[r2SCAN meta-GGA] La2Cu (space group I4/mmm): field gradient Vzz (La) = 3.69 ×10²¹ V/m², field gradient's asymmetry (La) = 0.00, quadrupole coupling size (La) = 18.4 MHz, highest NQR line (La) = 3.94 MHz, field gradient Vzz (Cu) = -1.29 ×10²¹ V/m², field gradient's asymmetry (Cu) = 0.00
[r2SCAN meta-GGA] MoPt5Zn4 (space group P4/mmm): field gradient Vzz (Mo) = 1.39 ×10²¹ V/m², quadrupole coupling size (Mo) = 0.739 MHz, highest NQR line (Mo) = 0.222 MHz